Compound; Symmetry; Theory; Result
RuCuAl6; Fm-3m; PET-OMAD-S (machine-learned potential); "Hill shear modulus 42.55 GPa; Young's modulus (Voigt–Reuss–Hill average) 115.0 GPa; stiffness matrix element C11 189.2 GPa; stiffness matrix element C12 98.20 GPa; stiffness matrix element C44 40.67 GPa; Poisson's ratio (Voigt–Reuss–Hill average) 0.351"
CuAgCdSiTe4; I-4; PET-OMat-S (machine-learned potential); "Hill shear modulus 16.58 GPa; Young's modulus (Voigt–Reuss–Hill average) 44.03 GPa; stiffness matrix element C11 57.15 GPa; stiffness matrix element C12 36.25 GPa; stiffness matrix element C13 35.48 GPa; stiffness matrix element C33 54.16 GPa"
Sr2Ni3; P-3m1; PET-OMat-S (machine-learned potential); "Hill shear modulus 18.94 GPa; Young's modulus (Voigt–Reuss–Hill average) 49.86 GPa; stiffness matrix element C11 114.5 GPa; stiffness matrix element C12 41.61 GPa; stiffness matrix element C13 13.18 GPa; stiffness matrix element C33 66.29 GPa"
PdNiSn4; R-3m; PET-OMat-S (machine-learned potential); "Hill shear modulus 9.38 GPa; Young's modulus (Voigt–Reuss–Hill average) 26.99 GPa; stiffness matrix element C11 82.38 GPa; stiffness matrix element C12 69.69 GPa; stiffness matrix element C13 70.10 GPa; stiffness matrix element C33 82.83 GPa"
WIr; P4/mmm; PET-OMAD-S (machine-learned potential); "Hill shear modulus 181.4 GPa; Young's modulus (Voigt–Reuss–Hill average) 460.7 GPa; stiffness matrix element C11 653.2 GPa; stiffness matrix element C12 116.2 GPa; stiffness matrix element C13 222.8 GPa; stiffness matrix element C33 575.8 GPa"
BaY2Se3; P-3m1; MACE-MPA-0 (machine-learned potential); "Hill shear modulus 31.83 GPa; Young's modulus (Voigt–Reuss–Hill average) 81.10 GPa; stiffness matrix element C11 99.30 GPa; stiffness matrix element C12 32.95 GPa; stiffness matrix element C13 46.75 GPa; stiffness matrix element C33 86.63 GPa"
CaAl2TiO6; R3; MACE-MPA-0 (machine-learned potential); "Hill shear modulus 86.09 GPa; Young's modulus (Voigt–Reuss–Hill average) 221.5 GPa; stiffness matrix element C11 339.2 GPa; stiffness matrix element C12 151.9 GPa; stiffness matrix element C13 81.47 GPa; stiffness matrix element C33 274.7 GPa"
AuPS2; Pm; rVV10; "Hill shear modulus 14.37 GPa; Young's modulus (Voigt–Reuss–Hill average) 37.21 GPa; Poisson's ratio (Voigt–Reuss–Hill average) 0.295"